MACE-MPA-0 (machine-learned potential) predicts that Sr3Au2SnPb3 [Cm] has a Poisson's ratio (Hill average) of 0.323, a longitudinal speed of sound in a polycrystal of 2.404 km/s, a transverse speed of sound in a polycrystal of 1.229 km/s and an elastic Debye temperature of 129.9 K.

MACE-MPA-0 (machine-learned potential) gives Al$_2$Ge$_2$O$_7$ [Fd$\bar{3}$m] a Poisson's ratio (Hill average) of 0.331, a longitudinal speed of sound in a polycrystal of 8.095 km/s, a transverse speed of sound in a polycrystal of 4.067 km/s and an elastic Debye temperature of 643.0 K.

r2SCAN meta-GGA predicts that HfSc$_3$Mg$_2$ [P4/mmm] (remark: doubtful) has a Poisson's ratio (Hill average) of 0.235.

DFT (PBEsol) gives HfZr3O [Pm-3m] a Poisson's ratio (Hill average) of 0.277, a longitudinal speed of sound in a polycrystal of 5.266 km/s, a transverse speed of sound in a polycrystal of 2.924 km/s and an elastic Debye temperature of 369.7 K.